Compound & Symmetry & System & Theory & Remark & Result \\
\hline
tetragonal AuO & P4$_2$/mmc & - & BLYP & - & frequency of the lowest Γ-point optical mode (negative values denote imaginary frequencies) 100.7 cm⁻¹ \\
tetragonal CsF$_2$ & I4/mmm & +1.8% shear strain between [110] and [001] & r2SCAN meta-GGA & - & frequency of the lowest Γ-point optical mode (negative values denote imaginary frequencies) 118.8 cm⁻¹ \\
tetragonal Li$_2$LaAlO$_4$ & I$\bar{4}$2m & - & DFT (PBEsol) & - & frequency of the lowest Γ-point optical mode (negative values denote imaginary frequencies) 179.1 cm⁻¹; mean clamped-ion dielectric constant 3.844; κ$_l$,avg (300 K) 5.415 W/m·K; lattice thermal conductivity perpendicular to the c axis at 300 K 5.901 W/m·K; κ$_{ph}$ ∥ c at 300 K 4.442 W/m·K; directionally averaged lattice thermal conductivity at 300 K without isotope scattering 5.442 W/m·K \\
orthorhombic Ba$_2$NiSi$_3$ & Pmm2 & - & DFT (PBEsol) & - & frequency of the lowest Γ-point optical mode (negative values denote imaginary frequencies) 70.63 cm⁻¹; λ$_e$-ph 0.909; electronic mean free path ℓ at 300 K 2.665 nm \\
rhombohedral LiYOSe & R3m & - & DFT-LDA & - & frequency of the lowest Γ-point optical mode (negative values denote imaginary frequencies) 126.7 cm⁻¹; mean clamped-ion dielectric constant 5.769; direction-averaged n(0) 2.402; optical anisotropy Δn (n$_e$ − n$_o$) -0.155 \\
tetragonal MgBePb$_2$As$_4$ & I$\bar{4}$ & - & PET-OMAD-S (machine-learned potential) & - & frequency of the lowest Γ-point optical mode (negative values denote imaginary frequencies) 46.21 cm⁻¹ \\
orthorhombic InAl$_3$AsSb$_3$ & Amm2 & - & r2SCAN meta-GGA & - & frequency of the lowest Γ-point optical mode (negative values denote imaginary frequencies) 48.01 cm⁻¹ \\
trigonal MgPb$_7$SSe$_7$ & P3m1 & - & r2SCAN meta-GGA & doubtful: the cells may differ in a second way, such as a distortion that only some of them made, so their differences needn't come from the stated change & frequency of the lowest Γ-point optical mode (negative values denote imaginary frequencies) 16.90 cm⁻¹ \\
cubic ZrCu$_2$Ga & Fm$\bar{3}$m & -2.25% uniaxial strain along [111], other dimensions held & r2SCAN meta-GGA & - & frequency of the lowest Γ-point optical mode (negative values denote imaginary frequencies) 141.6 cm⁻¹ \\
Ga$_4$S$_2$SeTe & Cm, monoclinic & +1% equibiaxial strain in (100) & HSE06+D3(BJ) & - & frequency of the lowest Γ-point optical mode (negative values denote imaginary frequencies) 60.34 cm⁻¹ \\
Ag$_2$Al$_2$SSe$_2$Te & C2, #5 & +1% equibiaxial strain in (001) & DFT (PBEsol) & - & frequency of the lowest Γ-point optical mode (negative values denote imaginary frequencies) 27.87 cm⁻¹ \\
monoclinic Ta$_{10}$MoW & C2/m & - & EAM (force field) & - & frequency of the lowest Γ-point optical mode (negative values denote imaginary frequencies) 71.98 cm⁻¹ \\
Pb2AlTaO6 & P4/mmm & - & MACE-MPA-0 (machine-learned potential) & - & frequency of the lowest Γ-point optical mode (negative values denote imaginary frequencies) -44.09 cm⁻¹ \\
tetragonal YRuIrGa$_2$ & I$\bar{4}$m2 & - & DFT (PBEsol) & - & frequency of the lowest Γ-point optical mode (negative values denote imaginary frequencies) 63.20 cm⁻¹; e-ph resistivity at 300 K (I ∥ ab) 64.20 μΩ·cm; e-ph resistivity at 300 K (I ∥ c) 90.60 μΩ·cm; λ$_e$-ph 0.483; electronic mean free path ℓ at 300 K 4.009 nm \\
tetragonal cadmium selenogallate & P$\bar{4}$2m & on the lattice of MgGa2Se4 & HSE06 hybrid DFT & - & frequency of the lowest Γ-point optical mode (negative values denote imaginary frequencies) 60.54 cm⁻¹ \\
rhombohedral In$_2$Ga$_3$As$_4$Sb & R3m & +1% biaxial strain in the (0001) plane & DFT (PBEsol) & - & frequency of the lowest Γ-point optical mode (negative values denote imaginary frequencies) 28.52 cm⁻¹ \\